DFT results

1. Pt₃RhBa₂As₄ [P4̄m2]: r2SCAN reflectance at 450 nm 33 %, reflectance at 550 nm 39 %, reflectance at 633 nm 51 %, reflectance at 650 nm 53 %
2. Sr2ZrPd3As4 [P-4m2]: r2SCAN reflectance at 450 nm 35 %, reflectance at 550 nm 40 %, reflectance at 633 nm 41 %, reflectance at 650 nm 41 %
3. CdCu₂Pr₂ [C2/m]: r2SCAN reflectance at 450 nm 43 %, reflectance at 550 nm 53 %, reflectance at 633 nm 61 %, reflectance at 650 nm 62 %
4. GaMg₂₃Y₆ [Fm3̄m]: r2SCAN reflectance at 450 nm 70 %, reflectance at 550 nm 68 %, reflectance at 633 nm 65 %, reflectance at 650 nm 64 %